DFT results

## a free-standing (101) film of 8 cation layers cut from polar orthorhombic (Pca21) HfO2, polar axis c, with 4 H2O taken up on each face per 36 Å² cell
r2SCAN+rVV10 results
remark: not checked against measurements; it may have no barrier to the lower form; some molecules are loosely bound and turn easily; sensitive to the arrangement of H; only metastable; the k-mesh can miss a band edge
ionization potential of the positively poled surface: 4.61 eV
IP on the negative side of the polarization: 6.86 eV
depth of the conduction band minimum below the vacuum level of the positive polar face: 1.26 eV
EA of the negatively polarized surface: 3.50 eV
computed E_gap (counting any surface states): 3.36 eV

## InGaZnO₄ in a low-density amorphous state at 5.24 g/cm³, In atom (with a share of the trapped electrons; neighbours O at 2.12, 2.20, 2.30 and 2.44 Å; nearest metal Zn at 2.60 Å; 1.69 Å from the defect) at an O vacancy (charge 0; the missing O was bonded to 1 In, 1 Ga and 1 Zn; nearest metals Zn at 1.7 Å, In at 1.7 Å, Ga at 2.8 Å, In at 3.1 Å and Ga at 3.3 Å)
r2SCAN results
remark: a learned potential made the glass
ns(defect) − ns(no defect) within the same atom's sphere: 0.16

## nonpolar o-phase (Pbcn) Hf₀.₅Zr₀.₅O₂ (011) film with 8 layers of metal ions and vacuum on both sides, indexed on a 4.9 × 5.7 × 5.2 Å cell, Hf and Zr in alternate planes, bare
r2SCAN+rVV10 results
remark: not checked against measurements
average cation Bader charge in cation layer 1 (counted from the surface with the higher vacuum level): 2.57 e
average cation Bader charge in cation layer 2 (counted from the surface with the higher vacuum level): 2.65 e
average cation Bader charge in cation layer 3 (counted from the surface with the higher vacuum level): 2.68 e
average cation Bader charge in cation layer 4 (counted from the surface with the higher vacuum level): 2.68 e
average cation Bader charge in cation layer 5 (counted from the surface with the higher vacuum level): 2.68 e
average cation Bader charge in cation layer 6 (counted from the surface with the higher vacuum level): 2.68 e

## a-SiO₂ with a surface OH coverage of 4.1 per nm², reaction O-H* + Ru(dmbd)(CO)3 → O-Ru(CO)3(dmbd·H)* (Ru(dmbd)(CO)3 = tricarbonyl(2,3-dimethylbutadiene)ruthenium) at a full inhibitor layer of butylphosphonic acid (bound by BuPO3H2 + OH* → PC4H10O3* + H2O; 3.4 per nm²), 1.45 nm² cell, gas at 10 Pa
transition-state theory on r2SCAN+rVV10 results
remark: not checked against measurements; from a constrained structure, not a true saddle; one patch of a glass that a learned potential made; the final products' energy is unknown; the slab has a lower form; with estimated vibrations
log₁₀ of the net reaction rate per surface site (s⁻¹) at 150 °C, side reactions ignored: -55.8
log₁₀ of the net reaction rate per surface site (s⁻¹) at 250 °C, side reactions ignored: -45.3
log₁₀ of the net reaction rate per surface site (s⁻¹) at 350 °C, side reactions ignored: -38.2

## orthorhombic Hf0.5Zr0.5O2(100) on amorphous Al2O3, O atom (bonded to 3 Al at 1.76 to 1.98 Å; 2.6 Å from the defect's centre; 2.0 Å into the amorphous Al2O3 from the interface) at interstitial H (charge +1; 1.5 Å into the amorphous Al2O3 from the interface) in a stack
HSE06 ΔSCF results
remark: atoms' shifts narrowly missed their lab check; one small model of the interface; the alloy is an ordered stand-in
O 1s core-level shift relative to the same atom in the defect-free structure: 0.26 eV

## reaction CH4* → CH3* + H* on Al/Ni-terminated NiAl(110) precovered with 8.5 CH3 per nm², 0.94 nm² cell
rev-vdW-DF2 results
remark: not checked against measurements
ΔEr (each adsorbed species calculated separately): 1.52 eV

## 4H-SiC [P63mc], interstitial C next to interstitial O, 4H polytype, charge -1, spin 1/2, about Cs symmetry, nucleus: Si with 4 C at 1.82 to 1.93 Å and 1 O at 1.93 Å, 1.82 Å from the atom with the most spin
HSE06 results
remark: the isotropic part lacks core polarization
isotropic part of the ²⁹Si hyperfine tensor: 32.5 MHz
A_dip(²⁹Si) (A∥ = A_iso + 2A_dip): 0.63 MHz

## Si, Re_Si center, charge +1, spin 1, about Td symmetry, nucleus: Si with 3 Si at 2.37 Å and 1 Re at 2.41 Å, 2.41 Å from the atom with the most spin, mean of 4 alike
HSE06 results
remark: a mean over unlike nuclei or directions; the isotropic part lacks core polarization
isotropic part of the ²⁹Si hyperfine tensor: 29.8 MHz
A_dip(²⁹Si) (A∥ = A_iso + 2A_dip): 1.60 MHz